1. ordered Ga0.25Al0.75P in No. 215, B interstitial defect (B_i), an ordered alloy: HSE06 distance from the B atom to its nearest neighbour, P (charge +3) 1.97 Å, distance from the B atom to its nearest neighbour, P (charge +1) 1.89 Å, distance from the B atom to its nearest neighbour, P (charge 0) 1.89 Å, distance from the B atom to its nearest neighbour, P (charge -1) 1.83 Å